With LAK, we obtain for a neutral tantalum-site vacancy in TiTa2Mo3 (space group P4/mmm) (24-atom supercell, referenced to the pure elements) (remark: doubtful: it includes the strain energy of another functional's geometry) a defect formation energy of 4.01 eV.
With AM05, we obtain for a neutral strontium-on-calcium antisite (site 2 of 2) in SrCa2YSe4 (space group P2/m) (32-atom supercell, referenced to the pure elements) (remark: doubtful: it includes the strain energy of another functional's geometry) a defect formation energy of 0.13 eV.